We ran PBEsol on PdP2 in C2/c (under biaxial strain of +1.5% in the (001) plane) and found that its unit cell dimension a is 6.879 angstrom, its unit-cell edge length b is 5.933 angstrom, its c lattice constant is 5.823 angstrom, its ρ is 5.599 g/cc, its mean distance to the closest neighbouring atom is 2.259 angstrom and its shortest Pd–neighbor distance in the first coordination shell is 2.337 angstrom. When unstrained PdP2 (monoclinic, C2/c) is measured, the density is 5.631 g/cm³ (single crystal, X-ray density, single-crystal X-ray diffraction).
We ran r2SCAN on Sn7Ge3Si6 in Pm (under biaxial strain of +1.5% in the (010) plane) and found that its electronic DOS in a window of about ±0.4 eV centered on the Fermi energy is 0.143 states/eV per atom, its strain-induced change in total energy is 4.555 meV atom⁻¹ and its ⟨σ∥⟩ (tension positive) is 1.854 GPa.
We ran LDA+SOC on WMoSe4 in P-6m2 (remark: without LO-TO splitting) and found that its highest Γ-point phonon frequency is 355 cm^-1.
We ran PET-MAD-S 1.6 (machine-learned potential) on Ge3C in Cm and found that its ΔEf is 0.51 eV atom⁻¹.
When AlNO4 in P3121 is calculated with PBEsol, the unit cell dimension a is 4.412 angstrom, the c lattice constant is 10.48 angstrom, the ρ is 2.959 g/cc, the mean distance to the closest neighbouring atom is 1.439 angstrom and the minimum pair distance r_min around Al sites is 1.787 angstrom.
When InGaO3 in R32 is calculated with LDA (remark: doubtful), the direction-averaged hole mass mh (harmonic mean) is 2.462 mₑ.
We ran rev-vdW-DF2 on SnPbSSe in P3m1 and found that its ΔEf is -0.43 eV atom⁻¹.
We ran PBE on TiO2(B) (under uniaxial strain of -2% in the [010] direction) and found that its d_max from Ti to its first coordination shell is 2.188 angstrom and its average lateral strain is 0.664 %.
We ran MACE-MPA-0 (machine-learned potential) on Ga2AlN3 in P63mc and found that its energy per atom referenced to the P3m1-ordered phase with 33% unlike pairs is 0.245 meV atom⁻¹.
When WSeTe in P-3m1 is calculated with HSE06, the theoretical lowest direct bandgap is 1.746 eV.
When Ta3NbC4 in Pm-3m ((001) in-plane biaxial strain of +2.4%, no out-of-plane cell relaxation) is calculated with PBEsol, the theoretical E_gap is 0.00 eV.
When PbCd3Se2Te2 in R3m is calculated with PET-OMat-S (machine-learned potential), the lowest optical-branch frequency at the BZ center (negative for an imaginary mode) is -37.54 cm^-1.
When TlO4Cl in F-43m ((001) in-plane biaxial strain of +3%, no out-of-plane cell relaxation) is calculated with HSE06, the theoretical lowest direct bandgap is 6.165 eV.
When Y2Mn11Co6C3 in R-3m is calculated with PBE, the theoretical E_CBM − E_VBM over the mesh k-points only (may exceed the true Eg, taken as 0 if below 0.1 eV) is 0.00 eV.
When Ba2HfZrAs4 in P4mm is calculated with MACE-MPA-0 (machine-learned potential), the lowest optical-branch frequency at the BZ center (negative for an imaginary mode) is 39.13 cm^-1.
We ran PBE on Sn4Se3S in Pm-3m ((111) in-plane biaxial strain of +3.6%, no out-of-plane cell relaxation) (remark: doubtful) and found that its strain-induced change in total energy is 22.52 meV atom⁻¹.